Calculated properties

## Janus SnSSe in P3m1, phosphorus incorporated on the selenium sublattice (P_Se), doped with 11.1% phosphorus and biaxially strained by +0.75% in the (0001) plane
DFT (PBEsol) results
remark: doubtful
total spin moment per cell: 0.468 μB
maximum local spin moment: 0.084 μB

## Sr₂NiMoO₆ (strontium nickel molybdate) in I4/m, copper incorporated on the nickel sublattice (Cu_Ni), site fraction 1/4
DFT (PBEsol) results
remark: doubtful: the moment doesn't fit the electron count, so bands are partly filled on this k-mesh
total spin moment per cell: 6.856 μB
maximum local spin moment: 1.546 μB

## La₂TiBiO₆ in R3, zirconium incorporated on the titanium sublattice (Zr_Ti), site fraction 1/4
RPBE results
total spin moment per cell: 4 μB
maximum local spin moment: 0.524 μB

## Hf₂ZrSnO₈ in Pmmm, niobium incorporated on the hafnium sublattice (Nb_Hf) (site 1 of 2), site fraction 1/4
DFT (PBEsol) results
remark: doubtful: the moment doesn't fit the electron count, so bands are partly filled on this k-mesh
total spin moment per cell: 0.676 μB
maximum local spin moment: 0.430 μB

## HgZn₅SeTe₅ in P3m1, gallium incorporated on the zinc sublattice (Ga_Zn) (site 2 of 5), site fraction 1/15
DFT (PBE) results
remark: doubtful
total spin moment per cell: 0.332 μB
maximum local spin moment: 0.065 μB

## ordered Ga₀.₇₅Al₀.₂₅N in P-43m, lead incorporated on the aluminum sublattice (Pb_Al), site fraction 1/4
DFT-LDA results
total spin moment per cell: 0.902 μB
maximum local spin moment: 0.112 μB

## NaNCO in R3m, neutral sodium vacancy (V_Na), calculated in a cell of 52 atoms
r2SCAN meta-GGA results
total spin moment per cell: 1 μB
maximum local spin moment: 0.040 μB

## β-BiI in C2/m, S substituting for I (site 2 of 2), 1 in 12
HSE06 hybrid DFT results
remark: doubtful
total spin moment per cell: 1 μB